Calculated properties

Crystal; Symmetry; Case; Theory; Remark; Result
vanadium trialuminide; I4/mmm, tetragonal; O–vacancy complex (Oᵢ–Va_V), Strukturbericht D0_22; DFT (r2SCAN); -; "Ω_rel (supercell size: 256 sites) 2.1 Å³; distance from the point-defect atom to the closest aluminum atom 1.97 Å; distance from the O defect atom to the center of the vacant site 1.51 Å"
diamond cubic silicon; Fd3̄m, cubic; Sn–Zn complex (Sn_Si–Zn_Si), minimum-energy configuration at every charge state; DFT (r2SCAN); the spin is unsure; "V_rel (q = 0) 12.1 Å³; strain derivative of the formation energy in charge state 0 under tensile biaxial strain in the (001) plane -92 meV/%; rate of change of the formation energy with uniaxial-stress tensile strain along [110], q = 0, lowest value over orientations -100 meV/%; highest slope of formation energy vs. tensile strain among defect orientations, uniaxial stress along [110], charge 0 14 meV/%"